Simulation summary

| crystal | symmetry | theory | G-modulus [GPa] | elastic modulus (E) [GPa] |
|---|---|---|---|---|
| orthorhombic ScTi7O12 | No. 29 | DFT (r2SCAN) | 73 | 193 |
| triclinic KNa4LiAlAs3 | No. 2 | DFT (r2SCAN) | 17 | 41 |
| monoclinic Pt8AsS15 | No. 10 | DFT (r2SCAN) | 26 | 67 |
| rhombohedral BaSnTe2 | No. 166 | DFT (r2SCAN) | 20 | 51 |
| trigonal Ca2InS3 | No. 164 | r²SCAN+rVV10 | 35 | 87 |
| Re9Ir | Amm2 | DFT (r2SCAN) | 198 | 508 |
| orthorhombic Sc3Hf4Ir4Pt3Sb7 | No. 44 | DFT (r2SCAN) | 70 | 181 |
| tetragonal Zn2SnSiP4 | No. 82 | DFT (r2SCAN) | 50 | 125 |